- ordered GaAs0.5P0.5 (P-4m2), (114)-oriented surface: r²SCAN surface energy γ 0.79 J/m^2
- Bi2TmO4Cl (P4/mmm), (001)-oriented surface: r2SCAN+rVV10 surface energy γ 0.56 J/m^2